Calculated properties

r2SCAN+rVV10 predicts that Hf(NEtMe)4 adsorbed on β-Si3N4(0001) with 6.0 NH2 and 6.0 NH per nm² (molecular adsorption, coverage 0.67 nm⁻²) (remark: not checked against measurements) has an adsorption energy (negative if bound) of -0.90 eV.